Calculated properties

Task: estimate the r2SCAN result for a (110) film of SrTl (about 8 Å thick, with Li for the outermost Sr).
Answer: mean density of states in a window of roughly ±0.2 eV centred on EF 0.691 states/eV per atom

Q: What does HISS give for the (11-20) surface plane of rhombohedral Cu1 Pt2 Sc4 Zn1 [R-3m] (6.9 Å thick film)?
A: The mean density of states in a window of roughly ±0.2 eV centred on EF is 0.563 states/eV per atom.